Calculated properties

cubic potassium hexafluoroarsenate (F-43m) by r2SCAN -> ΔH_f -2.61 eV/atom